We ran GGA-PBE on NiPt$_{2}$ZrGe$_{4}$ in Pm (+1% uniaxial strain parallel to [010]) and found that its near-Fermi-level density of states (DOS, window half-width ≈ 0.2 eV) is 0.510 states/eV per atom, its strain energy E$_{s}$ is 0.484 meV per atom and its σ$_{uniaxial}$ (tensile > 0) is 0.781 GPa.

We ran GGA-PBE on Mg5ZnS6 in R3 and found that its V/N is 22.6 A^3/atom.

When dirubidium oxide in R$\bar{3}$m (lattice fixed to that of Cs$_{2}$O) is calculated with PBE0, the calculated E$_{g}$^dir is 1.790 eV.

We ran GGA-PBEsol on a sheet of NbReS4 and found that its IP is 5.79 eV.

We ran WC on TiZrS$_{4}$ in P$\bar{4}$m2 and found that its calculated band gap is 0.16 eV.

We ran GGA-PBE on HgLiB$_{2}$C$_{2}$ in P$\bar{3}$m1 and found that its V/N is 10.8 A^3/atom.

When zirconium titanate in C2/m (ε$_{biax}$ = -1% in the (001) plane) is calculated with GGA-PBE, the V/N is 13.0 A^3/atom.

When Tl2MnCoBr6 in P-3m1 (+2.25% biaxial strain in the (0001) plane) is calculated with GGA-PBE, the V/N is 32.0 A^3/atom.

We ran GGA-PBE on cotunnite lead difluoride and found that its frequency of the lowest Γ-point optical mode (negative values denote imaginary frequencies) is 24.48 1/cm, its direction-averaged optical dielectric constant is 3.486 and its orientationally averaged refractive index in the long-wavelength limit is 1.867. Experimentally, PbF2 (Pnma) has a refractive index of 1.847 (at 589 nm, cation coordination 9, mean if anisotropic). Experimentally, PbF2 (phase not stated) has an electronic permittivity of 3.08.

When SnCa$_{3}$Br$_{8}$ in P3m1 is calculated with LDA, the V/N is 30.1 A^3/atom.

We ran PET-MAD-S 1.6 (machine-learned potential) on AlMg in P4/mmm and found that its V/N is 18.8 A^3/atom.

When NaLiS2 in P-6m2 is calculated with GGA-PBEsol, the harmonic mean of the directional hole effective masses is 1.450 m_e and the relative energy vs. P63/mmc ordering is 31.51 meV per atom.

When PbZnTiO4 in I4mm is calculated with rev-vdW-DF2 (remark: doubtful: the gap is so narrow that the bands may be inverted), the effective mass of electrons is 0.68 m_e.

When InSc$_{4}$B$_{2}$N$_{7}$ in Cm (ε$_{biax}$ = +1% in the (001) plane) is calculated with SevenNet-0 (machine-learned potential), the strain energy E$_{s}$ is 1.559 meV per atom and the average in-plane stress (tensile positive) is 2.068 GPa.

When BiLiSe$_{2}$ in R$\bar{3}$m is calculated with PET-MAD-S 1.6 (machine-learned potential) (remark: without LO-TO splitting), the highest-frequency Γ mode without LO–TO splitting is 227 1/cm.

When MoWNb$_{2}$S$_{8}$ in P3m1 (ε$_{biax}$ = +3% in the (0001) plane, all other strains zero) is calculated with LDA (remark: doubtful), the near-Fermi-level density of states (DOS, window half-width ≈ 0.4 eV) is 0.373 states/eV per atom.